First-principles data

a metal–ferroelectric–metal stack (P4mm PbTiO3 (001) film, CoAl (001) electrodes with Co termination, short-circuited) (film of 16 cation layers, bottom termination TiO2, top termination PbO, CsCl-structure CoAl electrodes matched to the film lattice, ideal abrupt interfaces, single-domain, P directed away from the bottom interface) was studied in r2SCAN+rVV10 (remark: not checked against measurements; carriers spilled into the film in r2SCAN+rVV10, so barriers and fields reflect a pinned band edge, not the interface), where its out-of-plane polarization in the film's middle as a share of the bulk's equals 80 %.
ferroelectric orthorhombic (Pca2_1) Hf0.5Zr0.5O2(001) sandwiched between RuAl(110) electrodes under short-circuit conditions (8 cation planes thick, ordered, RuAl in the CsCl structure strained to the film, abrupt single-domain, cubic fluorite reference for P, 1/2 H excess per outermost cation at the top interface, P oriented toward the top interface) was studied in r2SCAN+rVV10 (remark: not checked against measurements), where its out-of-plane polarization in the film's middle as a share of the bulk's equals 103 %.